Computed values

Formula  Case  Theory  Minimum Al-Si internuclear distance [Å]  Minimum Al-Ti internuclear distance [Å]  Bader charge of the Al solute [e]  Change in grain boundary normal expansion with respect to the clean boundary [Å]
Al substitutionals on Si sites at the (101) TB in C54 TiSi₂  2.49 solute atoms per nm², axes named a < b < c  r2SCAN meta-GGA  2.55  2.62  1.13  0.03